Computed values

Calculations on MnCoS (P4_2/mmc, No. 131) with BLYP yield a magnetization M of 1.53 μB per atom. Experiment gives Er (P63/mmc) a saturation moment per atom of 9.1 μB (0 K). Calculations on Er (Fm-3m, No. 225) with WC yield a magnetization M of 2.15 μB per atom. With AM05, we obtain for La2CoZrO6 (P4/mmm, No. 123) a magnetization M of 0.04 μB per atom. With PBE, we obtain for Cr5MnSb3 (Imm2, No. 44) a magnetization M of 0.24 μB per atom. Calculations on ErZn5 (P6/mmm, No. 191) (-1.5% uniaxial strain along [0001]) with PBE (remark: doubtful: the cells may be in different spin or electronic states, so their differences needn't come from the stated change) yield a magnetization M of 0.43 μB per atom. With PBEsol, we obtain for NbV3O8 (C2/m, No. 12) a magnetization M of 0.33 μB per atom. Calculations on CsNaCrO3 (Cmcm, No. 63) with PBE+U yield a magnetization M of 0.33 μB per atom. Calculations on MnFe2Pt (Pmm2, No. 25) with r²SCAN yield a magnetization M of 2.50 μB per atom. With PBE, we obtain for Fe3PtPdNi (Amm2, No. 38) (-0.8% uniaxial strain along [100]) a magnetization M of 1.65 μB per atom. With r²SCAN+rVV10, we obtain for FeGa2Te4 (P-42m, No. 111) a magnetization M of 0.00 μB per atom. Calculations on VO2 (P4_2nm, No. 102) with revPBE (remark: not the ground state) yield a magnetization M of 0.00 μB per atom. With r²SCAN, we obtain for MnS2 (Pnnm, No. 58) (remark: not the ground state) a magnetization M of 0.33 μB per atom. Calculations on CrMnS2 (P4/mmm) with WC yield a magnetization M of 2.05 μB per atom. With PBEsol, we obtain for PtNi5 (Pmmm) (-3% uniaxial strain along [001], other dimensions held) a magnetization M of 0.60 μB per atom. Calculations on CoNiSn2 (Pmm2, No. 25) (-1.2% uniaxial strain along [100]) with LDA yield a magnetization M of 0.08 μB per atom. Calculations on RuFeCd2O6 (Cmcm, No. 63) with PBE+U yield a magnetization M of 0.47 μB per atom. Calculations on FePtGe2 (P2_1, No. 4) (-1.2% biaxial strain in the (001) plane) with r²SCAN yield a magnetization M of 0.00 μB per atom. With PBE, we obtain for Zr2MnAs2 (P6_3/mmc, No. 194) a magnetization M of 0.19 μB per atom. Calculations on ScTiGa2O6 (R3, No. 146) with PBEsol yield a magnetization M of 0.10 μB per atom. With SCAN, we obtain for Mn6AgZnN2 (P4/mmm) a magnetization M of 1.84 μB per atom. With PBE, we obtain for Na4Fe3ZnAs4 (Pmm2, No. 25) (-0.5% uniaxial strain along [100]) a magnetization M of 0.66 μB per atom. Calculations on FeRu (Pm-3m, No. 221) with PBEsol (remark: not the ground state) yield a magnetization M of 1.40 μB per atom. Calculations on FeCo2Ni (P4/mmm, No. 123) (+0.5% biaxial strain in the (100) plane) with revTPSS yield a magnetization M of 1.64 μB per atom. With PW91, we obtain for a two-dimensional (2D) nanosheet of MoZrTiS6 a magnetization M of 0.19 μB per atom.